{"compound": "lone Mo atom adsorbed on W(110) with both in-plane lattice constants expanded by 1.5%", "method": "r2SCAN+rVV10", "remark": "this method missed its lab check on metal adatoms", "adatom binding energy relative to the free atom (negative = bound) [eV]": -5.402}
{"compound": "surface reaction Rh(cyclo[CH2CHCHCHCHCH])_ads → Rh_ads + cyclo[CH2CHCHCHCHCH]_ads on Rh(211)", "method": "r2SCAN+rVV10//rev-vdW-DF2", "remark": "the same calculation in rev-vdW-DF2 missed its lab check; the slab's lower magnetic state isn't used", "reaction barrier measured from the adsorbed reactant [eV]": 0.65}
{"compound": "NH3 attack on a Si(OSiH3)2F-OSiH3 cluster representing SiO2 with Si–O bond rupture in aqueous medium", "system": "3 additional explicit water molecules, 1 M etchant, associative mechanism", "method": "LC-ωPBE-D3(BJ)/SMD//B3LYP-D4", "remark": "this method missed its lab check", "Gibbs energy ΔG at 25 °C of the third intermediate (an adduct) referenced to infinitely separated reactants [kJ/mol]": 63.4, "Gibbs free energy of the fourth intermediate (adduct) relative to the separated reactants at 25 °C [kJ/mol]": 63.0, "product-complex free energy at 25 °C, referenced to the free reactants [kJ/mol]": 34.1}
{"compound": "gas-phase dissociative electron attachment e⁻ + SiMeF → SiMe⁻ + F", "method": "r2SCAN-D4//ωB97X-D3(BJ)", "remark": "not checked against measurements", "thermodynamic threshold (T = 0 K) [eV]": 5.21}
{"compound": "bond cleavage in TaH2* yielding TaH* + H* on ε-TaN(10-11) terminated by N atoms", "method": "rev-vdW-DF2", "remark": "this method puts whole depositions too far uphill", "ΔrE for separately adsorbed species [eV]": 0.02}
{"compound": "NH2/H-terminated AlN(10-10), with one NH2 per surface Al and one H per surface N", "system": "reaction N-H* + SiH(NMe2)3 → N-SiH(NMe2)2* + HNMe2 (first ligand exchange), 0.93 nm² supercell", "method": "r2SCAN+rVV10", "remark": "other bonds change too", "zero-point energy correction to the activation energy from the adsorbed state [eV]": -0.09, "ZPE correction to the transition state energy, referenced to the separated reactants [eV]": -0.08, "change in zero-point energy from the separated reactants to the separated products [eV]": 0.04}
{"compound": "In-Zn-O in the amorphous phase (In:Zn at. ratio 1:3)", "system": "O atom (bonded to 4 Zn at 1.86 to 2.08 Å), sample 1, generated by quenching, no defect introduced", "method": "r2SCAN", "remark": "such values missed their lab check; a learned potential made the glass", "C_Q (e²qQ/h) of ¹⁷O [MHz]": 2.71, "ηQ": 0.84}
{"compound": "gaseous Al(C5Me5)", "system": "name: (pentamethylcyclopentadienyl)aluminium", "method": "binary-encounter-Bethe (BEB) theory on Hartree-Fock orbitals with an ωB97M-V threshold", "remark": "not checked against measurements", "peak electron-impact total ionization cross section (TICS) [Å²]": 27.0, "energy of the electron-impact ionisation cross-section maximum [eV]": 69}
{"compound": "Si(001)-2×1 with adsorbed H on all spectator sites", "system": "band of the bend of GeH bonded to Ge and two Si (4 modes per cell) at the reacting site after the step Cl* + H* → HCl(g) (with one atom from each of two neighbouring top atoms that aren't dimerised (GeH-Cl and GeH-H); each site atom also has an outer H), 2.4 nm² surface cell", "method": "PBEsol", "remark": "the product may have lower forms", "intensity-weighted ⟨ν̃_harm⟩ [1/cm]": 543}
{"compound": "amorphous InGaZnO_x (In/Ga/Zn molar ratio 3/2/1)", "system": "O vacancy holding one H (charge 0; as H on metal; the missing O was bonded to 1 Ga and 3 Zn; nearest metals Zn at 1.7 Å, Ga at 1.8 Å, Zn at 2.0 Å, In at 3.2 Å and Ga at 3.5 Å)", "method": "r2SCAN", "remark": "not checked against measurements; a learned potential made the glass; this form is never the stable one in HSE06", "standard deviation σ of the entire In, Ga and H hyperfine pattern in ESR [mT]": 64.7, "rms width of the whole ESR spectrum from In, Ga and H hyperfine coupling with the dominant nucleus omitted [mT]": 7.4, "normalized participation ratio of the spin density (~170-atom cell)": 0.042}
{"compound": "wurtzite ZnO", "space_group": "P63mc", "system": "C on Zn's site, charge +2, C relaxed off the site, no free-carrier scattering, averaged over directions", "method": "r2SCAN + T-matrix and Boltzmann transport", "remark": "this method missed its lab check on dopants that give free carriers; the defect's scattering is probably a little low; rough, as an atom is too loosely held to be harmonic", "lattice thermal conductivity at 300 K for a defect concentration of 1 × 10¹⁷ cm⁻³ [W/m·K]": 47.8, "lattice thermal conductivity (LTC) with 1 × 10^18 defects/cm^3 at T = 300 K [W/m·K]": 45.4, "κph (T = 300 K, n_def = 1 × 10¹⁹ cm⁻³) [W/m·K]": 34.5, "phononic thermal conductivity at 300 K with 1 × 10²⁰ defects per cubic centimeter [W/m·K]": 15.9, "lattice thermal conductivity at 300 K for a defect concentration of 1 × 10²¹ cm⁻³ [W/m·K]": 4.68}
{"compound": "vacant Si site near the interface between a pseudomorphic Si0.75Ge0.25 layer and its Si(001) substrate", "system": "interface 1, 2.1 Å into Si0.75Ge0.25, 4×Si coordination", "method": "HSE06", "remark": "one site in one model; a nearby site is lower; a lower state of another sort isn't counted; this method missed its lab check", "(0/-1) charge transition level above the VBM of Si0.75Ge0.25 [eV]": 0.54, "E_CBM(Si0.75Ge0.25) − ε(0/-1) [eV]": 0.37, "Et − Ev (0/-1), Si [eV]": 0.80, "E_CBM(Si) − ε(0/-1) [eV]": 0.32}
{"compound": "methylated amorphous SiO2 (a model of SiOCH), with 2.8 Si-CH3 and 1.4 OH per nm², carrying the product of Ru(chd)(CO)3 → Ru(chd)(CO)2* + CO", "system": "reaction Ru(chd)(CO)2* + H2 → RuH(CO)2(chd·H)* (and then RuC8H10O2 leaves to the gas), 1.45 nm² cell, gas at 10 Pa", "method": "transition-state theory on rev-vdW-DF2//r2SCAN+rVV10", "remark": "not checked against measurements; an upper limit; one patch of a glass that a learned potential made; the slab may have a lower form", "lg(r_net / s⁻¹) per site, competing pathways excluded, T = 150 °C": -1.0, "lg(r_net / s⁻¹) per site, competing pathways excluded, T = 250 °C": -0.3, "lg(r_net / s⁻¹) per site, competing pathways excluded, T = 350 °C": 0.1, "lg(r_net / s⁻¹) per site, competing pathways excluded, T = 450 °C": 0.5}
{"compound": "4-layer stack of BN in Ab Bc Cb Bc stacking", "system": "stacking notation starts at the bottom, capitals mark anions", "method": "HSE06 on r2SCAN+rVV10 geometries", "remark": "not checked against measurements", "layer 1 contribution to the CBM (layers counted from the bottom) [%]": 10, "layer 2 contribution to the CBM (layers counted from the bottom) [%]": 33, "layer 3 contribution to the CBM (layers counted from the bottom) [%]": 43, "layer 4 contribution to the CBM (layers counted from the bottom) [%]": 14}
{"compound": "otherwise hydrogen-terminated Ge(110) surface", "system": "reaction H2O(g) → OH* + H* (dissociative adsorption) at two bonded surface atoms (bare Ge and bare Ge), 1.36 nm² supercell", "method": "r2SCAN+rVV10", "remark": "this method missed its lab check on barriers", "activation energy from the adsorbed state [eV]": 1.04, "relative energy of the transition state (zero = separated reactants) [eV]": 0.34, "reverse barrier [eV]": 1.79}
{"compound": "the aqueous cleavage of the Al-O bond of Al(OH)F(H2O)-OAl(OH)2(H2O) (a cluster model of Al2O3) by acid hydrolysis with H3O⁺", "system": "3 further explicit waters, etchant at 1 mol/L, hydrolysis", "method": "ωB97M-V/C-PCM//B3LYP-D4", "remark": "this method missed its lab check; the metal has fewer neighbors than in many solids, so may react far more easily than its film; the metal may hold too few waters; ωB97M-V's barriers on metals are below measured ones; forms with a further bridge, which can be much lower, were left out", "free energy of activation ΔG_act (25 °C, max. rise from reactants or any prior minimum) [kJ/mol]": 79.8, "log10 of the reaction rate per bond in 1/s from the Eyring equation at 25 °C with 1 M etchant": -1.2}
{"compound": "dissociation of an isolated SiHFI2 molecule into SiHI2 and F⁻ upon capture of a free electron", "method": "ωB97M-V//ωB97X-D3(BJ)", "remark": "not checked against measurements", "thermodynamic threshold (T = 0 K) [eV]": 3.00}
{"compound": "the gas-phase dissociation Hf(MeCp)(NMe2) → Hf(MeCp) + NMe2", "method": "PBE0-D3(BJ)//ωB97X-D3(BJ)", "remark": "not checked against measurements; a ground state's spin is unsure", "D_0 [eV]": 3.77}
{"compound": "reaction MoH((CH3)3CN)2Cl* + H* → Mo((CH3)3CN)2Cl* + H2* on Mo(110)", "method": "RPBE//rev-vdW-DF2", "remark": "this method puts whole depositions too far uphill; a ligand is bound by another atom than usual", "ΔrE for separately adsorbed species [eV]": 1.05}
{"compound": "InGaZnO4", "space_group": "P2/m", "system": "Au on Ga's site, Ga and Zn ordered in rows, charge 0", "method": "r2SCAN", "remark": "such values missed their lab check, which had only other elements", "zinc 2p initial-state chemical shift in binding energy, referenced to the perfect lattice and averaged over the 2 atoms in the lower-valued of 2 distinct sets lying 3.1 Å from the centre of the defect [eV]": 0.05, "zinc 2p initial-state chemical shift in binding energy, referenced to the perfect lattice and averaged over the 2 atoms in the higher-valued of 2 distinct sets lying 3.1 Å from the centre of the defect [eV]": 0.12, "Ga 2p EB(defective) − EB(pristine) in the initial-state picture for an atom 3.2 Å from the defect centre [eV]": -0.04, "initial-state Ga 2p BE shift vs. the perfect crystal (avg. of 2 atoms, 3.5 Å from defect center) [eV]": -0.08, "initial-state In 3d BE shift vs. the perfect crystal (avg. of 2 atoms, 3.6 Å from defect center) [eV]": 0.04, "Zn 2p EB(defective) − EB(pristine) in the initial-state picture for an atom 3.7 Å from the defect centre [eV]": -0.22}
{"compound": "O vacancy near the interface of Al2O3 on cation-terminated In0.5Ga0.5As(001)", "system": "3.3 Å into the amorphous Al2O3 from interface 2, the lower cation-terminated (001) face of In0.5Ga0.5As against Al2O3, at a site bonded to 3 Al", "method": "r2SCAN", "remark": "one site in one model; one charge is only metastable; a nearby site is lower; a lower state of another sort isn't counted; a lower structure may be missing; the same calculation in HSE06 missed its lab check", "(+2/+1) charge transition level above the VBM of In0.5Ga0.5As [eV]": 1.53, "(+2/0) charge transition level above the VBM of In0.5Ga0.5As [eV]": 0.89}
{"compound": "(100)-cut slab of θ-Al2O3 (C2/m) with 6 cationic layers and vacuum on both sides", "system": "3 H2O adsorbed per side per 33 Å², (2×1) surface unit cell, indices of the 11.8 × 2.9 × 5.6 Å bulk cell", "method": "r2SCAN+rVV10", "remark": "the same calculation in HSE06 missed its lab check; some molecules are loosely bound and turn easily; sensitive to the arrangement of H; the k-mesh can miss a band edge", "depth of the bulk valence band maximum below the average of the two surface vacuum levels [eV]": 5.48}
{"compound": "zinc-blende SiGe", "space_group": "F-43m", "system": "interstitial C, an ordered alloy, charge -1, spin 1/2, about Cs symmetry, nucleus: Ge with 1 C at 1.88 Å and 2 Si at 2.32 Å, with the most spin", "method": "HSE06", "remark": "the isotropic part lacks core polarization", "isotropic ⁷³Ge hyperfine constant [MHz]": -50.9, "⁷³Ge dipolar hyperfine constant T (A∥ = a_iso + 2T) [MHz]": -21.7}
{"compound": "hydroxylated (-111) surface of monoclinic ZrO2 with 2.3 terminal OH/nm², 2.3 bridging OH/nm² and 2.3 H2O/nm²", "system": "band of the torsion of OH bonded to Zr (3 modes per cell), 1.3 nm² surface cell", "method": "r2SCAN+rVV10", "remark": "such values missed their lab check in r2SCAN+rVV10", "intensity-weighted ⟨ν̃_harm⟩ [1/cm]": 575, "harmonic wavenumber with deuterium substituted for hydrogen [1/cm]": 429}
{"compound": "amorphous Ga-Zn oxide (Ga:Zn = 1:5)", "system": "O atom (bonded to 4 Zn at 1.93 to 2.08 Å), defect-free, quenched sample 2", "method": "r2SCAN with semicore states", "remark": "such values missed their lab check; a learned potential made the glass", "C_Q (e²qQ/h) of ¹⁷O [MHz]": -2.02}
{"compound": "wurtzite gallium mononitride", "system": "calcium-for-gallium substitution (Ca_Ga), q = -1, defect density 1×10²⁰ cm⁻³, without phonon-carrier scattering", "method": "r2SCAN + T-matrix and Boltzmann transport", "remark": "this method missed its lab check on dopants that give free carriers; the defect's scattering is probably a little low", "average rate of phonon scattering by defects at 1 THz [ns⁻¹]": 0.17, "average rate of phonon scattering by defects at 1.5 THz [ns⁻¹]": 0.87, "average rate of phonon scattering by defects at 2 THz [ns⁻¹]": 3.0, "average rate of phonon scattering by defects at 3 THz [ns⁻¹]": 24, "average rate of phonon scattering by defects at 4 THz [ns⁻¹]": 79, "average rate of phonon scattering by defects at 6 THz [ns⁻¹]": 20}
{"compound": "bond cleavage in HCN* yielding CN* and H* on the Mo/N-terminated (001) facet of β-phase Mo2N", "method": "rev-vdW-DF2", "r(C···H) of the scissile bond in the transition structure [Å]": 1.55, "abs(ν_imag) at the TS, rigid slab [1/cm]": 745, "net atomic Bader charges summed over the adsorbate in the transition state [e]": -1.29, "change in forward activation energy on including zero-point energy [eV]": -0.10}
{"compound": "germanium (space group Fd-3m) substitutionally doped with antimony to 2.0×10²⁰ atoms/cm³ (0.463 atomic percent)", "system": "periodic arrangement of neutral dopant atoms, undoped bulk r2SCAN cell dimensions, without spin-orbit coupling, E_CBM evaluated at L", "method": "TASK on r2SCAN geometries", "remark": "not checked against measurements", "electron–dopant coupling strength (RMS matrix element × cell volume, Δk = 1.11 Å⁻¹, 0.03 eV from the CB edge) [eV Å³]": 22}
{"compound": "dissociation of an isolated SiFI2 molecule into SiI2 and F⁻ upon capture of a free electron", "method": "CCSD(T)//ωB97X-D3(BJ)", "remark": "not checked against measurements", "thermodynamic threshold (T = 0 K) [eV]": 1.34}
{"compound": "a-Si3N4 with an areal density of 4.3 per nm² for NH2 and 4.3 per nm² for NH", "system": "reaction [C4H10O3Si]H* + HfCp(NMe2)3 → [C4H10O3Si]Hf(C5H5)(NMe2)2* + HNMe2 (HfCp(NMe2)3 = (cyclopentadienyl)tris(dimethylamido)hafnium) at a full inhibitor layer of butyltrihydroxysilane (bound by Si(nBu)(OH)3 + NH2* → SiC4H11O3* + NH3; 3.4 per nm²), less one molecule per cell,, cell footprint 1.16 nm², gas pressure set to 10 Pa", "method": "transition-state theory on rev-vdW-DF2//r2SCAN+rVV10", "remark": "not checked against measurements; its edge-sharing tetrahedra may be unusually reactive; one patch of a glass that a learned potential made; the reference layer relaxed to a lower form; the slab has a lower form; with estimated vibrations", "Arrhenius activation energy of the reaction from the adsorbed state at 250 °C [eV]": 0.09, "log10(k/s⁻¹) from the adsorbed state at 250 °C": 10.4, "base-10 logarithm of the reverse rate coefficient in s⁻¹ at 250 °C": 9.0, "log10 of the probability of reaction per gas-surface collision at 250 °C": 0.0}
{"compound": "first transition state in the aqueous cleavage of the Si-Si bond of SiH(GeH3)(SiH3)-SiH3 (a cluster model of SiGe) by HF2⁻", "system": "3 further explicit waters, etchant at 1 mol/L, associative path; at this point: Si-F forms", "method": "ωB97M-V/SMD//B3LYP-D4", "Si-Si Wiberg bond order (bond to the leaving group)": 0.98, "charge of the central Si in Knizia's intrinsic atomic orbital scheme [e]": 0.30, "IAO charge on the leaving Si [e]": 0.37, "WBI(Si–F, forming)": 0.20}
{"compound": "O_i defect in amorphous In-Ga-Zn oxide, cation ratio In:Ga:Zn = 1:3:2", "system": "relative to (1/2)O2 with EF at the CB minimum, site whose relaxed q = 0 state is a peroxy group, bonds in Å: first O to Ga 1.92 and Zn 2.12, second O to Ga 1.89 and Zn 2.00", "method": "r2SCAN", "remark": "a learned potential made the glass; not checked against measurements, and a related check on crystals missed; one site in one model", "energy of formation for charge state 0 [eV]": 0.78, "energy of formation for charge state -2 [eV]": -1.04}